| crystal | space group | system | theory | remark | result |
|---|---|---|---|---|---|
| Hf4PbSiAs6 | I-42m, tetragonal | - | r²SCAN | - | electronic DOS in a window of about ±0.4 eV centered on the Fermi energy 0.377 states/eV per atom; G_VRH 42.99 GPa; Young's modulus (Voigt–Reuss–Hill average) 114.5 GPa; elastic stiffness coefficient c11 243.6 GPa; elastic stiffness coefficient c12 32.07 GPa; elastic stiffness coefficient c13 63.70 GPa |
| Fe8CoNi3 | C2/m, monoclinic | - | HSE06 | - | electronic DOS in a window of about ±0.4 eV centered on the Fermi energy 0.334 states/eV per atom; electron spin polarization in an energy window around E_F -34.23 %; highest spin moment of any atom 3.337 Bohr magnetons |
| SrMg2In3Pd2 | Cm, monoclinic | - | PBEsol | - | electronic DOS in a window of about ±0.4 eV centered on the Fermi energy 0.435 states/eV per atom; G_VRH 21.53 GPa; Young's modulus (Voigt–Reuss–Hill average) 57.66 GPa; ω_max(Γ) of the simulation cell 328.8 cm^-1; alloy formation enthalpy from the Immm parent compounds SrMg5Pd2 and SrIn5Pd2 -65.35 meV per atom; Hill-averaged Poisson ratio 0.339 |
| vanadium(II) sulfide (VS) | P-6m2, hexagonal | - | TM | - | electronic DOS in a window of about ±0.4 eV centered on the Fermi energy 0.709 states/eV per atom |
| Ti6Ga2BC | C2/m, monoclinic | - | r²SCAN | - | electronic DOS in a window of about ±0.4 eV centered on the Fermi energy 0.635 states/eV per atom; ω_max(Γ) of the simulation cell 631.9 cm^-1; alloy formation enthalpy from the Cmcm parent compounds Ti3GaC and Ti3GaB 1.493 meV per atom |
| Hf6N2O | P-31m, trigonal | - | WC | - | electronic DOS in a window of about ±0.4 eV centered on the Fermi energy 0.661 states/eV per atom |
| HfMoSn2S8 | C2/m | +0.75% biaxial strain in the (010) plane | HSE06 | - | electronic DOS in a window of about ±0.4 eV centered on the Fermi energy 0.212 states/eV per atom; energy relative to the unstrained structure 0.710 meV per atom; mean biaxial stress (tension positive) 0.710 GPa |
| Ag5Si | Amm2, orthorhombic | - | WC | - | electronic DOS in a window of about ±0.4 eV centered on the Fermi energy 0.326 states/eV per atom |
| NbVAl | Imma, orthorhombic | - | SCAN | - | electronic DOS in a window of about ±0.4 eV centered on the Fermi energy 0.832 states/eV per atom |
| AlB2-type manganese diboride | P6/mmm, hexagonal | +3.38% shear, axes [0001] and [11-20] | HISS | - | electronic DOS in a window of about ±0.4 eV centered on the Fermi energy 0.087 states/eV per atom; ω_max(Γ) of the simulation cell 957.9 cm^-1; energy relative to the unstrained structure 3.118 meV per atom; τ_shear 3.524 GPa |
| Ta5VC6 | P-3m1 | - | HSE06 | - | electronic DOS in a window of about ±0.4 eV centered on the Fermi energy 0.284 states/eV per atom |
| CdSnS | P21/m | - | r²SCAN | doubtful: the cells may differ in a second way, such as a distortion that only some of them made, so their differences needn't come from the stated change | electronic DOS in a window of about ±0.4 eV centered on the Fermi energy 0.238 states/eV per atom |
| Mg4Pt3AuAlGa | P1, triclinic | - | r²SCAN | - | electronic DOS in a window of about ±0.4 eV centered on the Fermi energy 0.297 states/eV per atom; ω_max(Γ) of the simulation cell 409.1 cm^-1; alloy formation enthalpy from the C2 parent compounds Mg4Pt3AuGa2 and Mg4Pt3AuAl2 -0.749 meV per atom |
| Re3N | P-6m2 | - | r2SCAN+rVV10 | - | electronic DOS in a window of about ±0.4 eV centered on the Fermi energy 0.415 states/eV per atom |
| Sc2FePd | P4/mmm, tetragonal | - | OFR2 | - | electronic DOS in a window of about ±0.4 eV centered on the Fermi energy 0.410 states/eV per atom |
| Ta2CrRh9 | P-3m1, trigonal | - | r2SCAN+rVV10 | - | electronic DOS in a window of about ±0.4 eV centered on the Fermi energy 0.791 states/eV per atom; electron spin polarization in an energy window around E_F 22.71 %; highest spin moment of any atom 2.842 Bohr magnetons |